Compound	Symmetry	System	Theory	Remark	Ionization potential [eV]	observed
trigonal SnGe$_{2}$S$_{3}$Se$_{3}$	P31m	two-dimensional crystal, 1 layer	r2SCAN+rVV10	doubtful	6.1	-
hexagonal zinc telluride	P6$_{3}$mc	(10$\bar{1}$0) slab, 7.4 Å film	HSE06@PBE	-	5.7	ZnTe (F-43m): ionisation energy 5.79 eV
InGaSe2	P3m1	sheet, 3 layers	LDA	doubtful	5.5	-
monoclinic ordered SnSe$_{0.75}$S$_{1.25}$	Cm	two-dimensional crystal, 2 layers	LDA	doubtful	6.3	-
rhombohedral ordered Ga$_{0.6}$Al$_{0.4}$P	R3m	(11$\bar{2}$0) slab, 5.8 Å film	HSE06+D3(BJ)	-	6.0	-
monoclinic Ir$_{2}$SbAsS$_{2}$	P2$_{1}$	(001) slab, 11.8 Å film	PBE0@PBE	-	5.8	-
TiSnS$_{4}$	-	two-dimensional crystal	PBE	-	6.4	-
hexagonal ordered In$_{0.5}$Ga$_{0.5}$S	P6$_{3}$mc	two-dimensional crystal, 1 layer	HSE06+D3(BJ)	doubtful	7.0	-
cubic strontium fluoride	-	(111) slab, 10.0 Å film	PBEsol	-	7.7	SrF2 (Fm-3m): ionisation energy 10.96 eV (printed as work function, Fermi energy plus half the gap)
ScIn$_{3}$Te$_{4}$	-	thin (100)-oriented layer, about 8 Å thick, with Se for the outermost Te	PBE	-	5.4	-
Hf$_{3}$ZrSe$_{5}$S$_{3}$	-	two-dimensional crystal	PBEsol	-	5.8	-
rock-salt scandium mononitride	-	(001) slab, 9.0 Å film	PW91	-	3.3	-